Calculated properties

At the r²SCAN, from the Fermi surface level, Al2AuLi (Fm-3m, No. 225) shows an average plasma frequency ω_p of 4.75 eV.

At the r²SCAN+rVV10, from the Fermi surface level, WReTe2 (P-6) shows an average plasma frequency ω_p of 1.07 eV.

According to r²SCAN+rVV10, from the Fermi surface, In8Rb3 (I4/mmm, No. 139) has an average plasma frequency ω_p of 3.87 eV.

At the r²SCAN, from the Fermi surface level, Al3Pd5 (Pbam, No. 55) shows an average plasma frequency ω_p of 3.84 eV.

At the r²SCAN+rVV10, from the Fermi surface level, Hf2InC MAX phase (P63/mmc) shows an average plasma frequency ω_p of 4.23 eV.

At the r²SCAN+rVV10, from the Fermi surface level, KMo2ReTe3 (P21/m, No. 11) shows an average plasma frequency ω_p of 2.19 eV.

At the r²SCAN+rVV10, from the Fermi surface level, Cs2Tc3Ge3 (P-6m2) shows an average plasma frequency ω_p of 1.96 eV.

At the r²SCAN+rVV10, from the Fermi surface level, Al6H5Li5 (I4/mmm, No. 139) shows an average plasma frequency ω_p of 7.11 eV.

At the r²SCAN+rVV10, from the Fermi surface level, Ca4IrN3 (P21/m, No. 11) shows an average plasma frequency ω_p of 3.47 eV.

At the r²SCAN+rVV10, from the Fermi surface level, PdPtTe2 (R3m, No. 160) shows an average plasma frequency ω_p of 6.17 eV.

According to r²SCAN+rVV10, from the Fermi surface, C2Cl2Nb4P (R3m, No. 160) has an average plasma frequency ω_p of 4.02 eV.

At the r²SCAN+rVV10, from the Fermi surface level, HfPb9 (P4/mmm, No. 123) shows an average plasma frequency ω_p of 5.95 eV.